Calculated properties

tetragonal AuCoSr2N in P4/mmm, tetragonal
functional: PBEsol
formation enthalpy: -0.63 eV/atom

Pt3SiGe4 in R3m
functional: PET-OMAD-S (machine-learned potential)
formation enthalpy: -0.08 eV/atom

tetragonal ZnZr2 in I4/mmm, tetragonal
functional: r²SCAN
formation enthalpy: -0.20 eV/atom

trigonal RhLiS2 in P-3m1, trigonal
functional: LDA
remark: doubtful: it includes the strain energy of another functional's geometry
formation enthalpy: -0.97 eV/atom

cubic Pt7Sc in Fm-3m, cubic
functional: PBEsol
formation enthalpy: -0.52 eV/atom

hexagonal AlTiGe in P-62m, hexagonal
functional: rSCAN
formation enthalpy: -0.35 eV/atom

AgHg2I5 in P1
functional: rev-vdW-DF2
formation enthalpy: -0.48 eV/atom

tetragonal PtIrW2 in I4/mmm, tetragonal
functional: SCAN
remark: doubtful: it includes the strain energy of another functional's geometry
formation enthalpy: -0.32 eV/atom

orthorhombic MoTa3GeP3 in Amm2, orthorhombic
functional: WC
remark: doubtful: it includes the strain energy of another functional's geometry
formation enthalpy: -0.73 eV/atom

tetragonal ZnAg2GeTe4 in I-4, tetragonal
functional: MACE-MPA-0 (machine-learned potential)
formation enthalpy: -0.21 eV/atom

trigonal Zr2CN4 in P-3m1, trigonal
functional: PBEsol
formation enthalpy: -1.22 eV/atom

orthorhombic TiNbSi in Fmmm, orthorhombic
functional: HSE06
formation enthalpy: -0.74 eV/atom

trigonal GaAl2Ag3Se6 in P31m, trigonal
functional: PBEsol
formation enthalpy: -0.45 eV/atom

tetragonal LiY2Si2 in P4/mbm, tetragonal
functional: r²SCAN
formation enthalpy: -0.72 eV/atom

orthorhombic CaSrBaF6 in Imm2, orthorhombic
functional: PET-MAD-S 1.6 (machine-learned potential)
formation enthalpy: -4.22 eV/atom

orthorhombic AgYBaSSe2 in Cmcm, orthorhombic
functional: PBEsol
formation enthalpy: -1.64 eV/atom

tetragonal TlGaOs in I4mm, tetragonal
functional: PBEsol
formation enthalpy: 0.43 eV/atom

tetragonal Sc2SbO2 in I4/mmm, tetragonal
functional: MACE-MPA-0 (machine-learned potential)
formation enthalpy: -2.67 eV/atom

monoclinic LuY2La3Sb3As3 in Cm, monoclinic
functional: mBEEF
remark: doubtful: it includes the strain energy of another functional's geometry
formation enthalpy: -1.48 eV/atom

LiAlSe2 in R-3m
functional: AM05
remark: doubtful: it includes the strain energy of another functional's geometry
formation enthalpy: -1.01 eV/atom

monoclinic W2S3O3 in C2/m, monoclinic
functional: HSE06
remark: doubtful: it relaxed to a cell whose proportions differ from the given one's by over 8%
formation enthalpy: -1.04 eV/atom

tetragonal In2B3N5 in I-4m2, tetragonal
functional: PET-OMat-S+D3(BJ) (machine-learned potential)
formation enthalpy: -0.28 eV/atom

hexagonal MoTiCN in P-6, hexagonal
functional: r2SCAN+SOC
formation enthalpy: -0.60 eV/atom

trigonal Al2In2AsP3 in P3m1, trigonal
functional: rSCAN
remark: doubtful: it includes the strain energy of another functional's geometry
formation enthalpy: -0.52 eV/atom

hexagonal MnSi2 in P6_222, hexagonal
functional: HSE06
formation enthalpy: 0.22 eV/atom

orthorhombic Zn3AgRh2 in Cmmm, orthorhombic
functional: RPA@r2SCAN
formation enthalpy: -0.37 eV/atom

tetragonal Zn2AuCaGe in I4mm, tetragonal
functional: HSE06
remark: doubtful: it includes the strain energy of another functional's geometry
formation enthalpy: -0.46 eV/atom

hexagonal Al3Cu3Ni2 in P-62m, hexagonal
functional: r²SCAN
formation enthalpy: -0.36 eV/atom

stannite ZnAg2SiS4
functional: optPBE-vdW
formation enthalpy: -0.56 eV/atom

orthorhombic ZnAsInS4 in Imma, orthorhombic
functional: PET-MAD-S 1.6+D3(BJ) (machine-learned potential)
formation enthalpy: -0.63 eV/atom

MgGa2Se4 in P-42m
functional: PBEsol
formation enthalpy: -0.74 eV/atom

rhombohedral PtTa3Hf2 in R-3m, rhombohedral
functional: WC
remark: doubtful: it includes the strain energy of another functional's geometry
formation enthalpy: -0.34 eV/atom